According to DFT-PBEsol, perovskite BaTiO3:Zn (1 Zn_Ba per 8 f.u.) (single-domain P4mm phase at 0 K, strain fixed at the stress-free geometry, pseudocubic a ≤ b ≤ c) (remark: the same calculation in r2SCAN+rVV10 missed its lab check; the cell is polar, so this may be a frozen ferroelectric's response) has an average total (electronic + ionic) dielectric constant of 123, a static dielectric constant along a of 174, a static permittivity εb of 174 and a static dielectric tensor component εcc of 19.3.

According to r2SCAN+rVV10, a vacuum-separated Hf0.5Zr0.5O2 (100) slab containing 8 cation planes and constructed from the tetragonal structure (space group P42/nmc) (3.6 × 3.6 × 5.2 Å cell setting, Hf/Zr ordered in alternate layers, 1 O removed per 37 Å² of each surface and 2 F added per atom removed) (remark: not checked against measurements; it may have no barrier to the lower form; only metastable) has an excess energy over the most stable geometry identified for the same slab of 16 meV per cation.